* Sn3GeSi2N8 (Pm): PBEsol shortest distance from Sn to its first shell of neighbours 1.977 Å, longest distance from Sn to its first shell of neighbours 2.099 Å